DFT results

compound	symmetry	method	E_f [eV atom⁻¹]
Na₂LiHgF₆	P1	DFT-r2SCAN	-2.30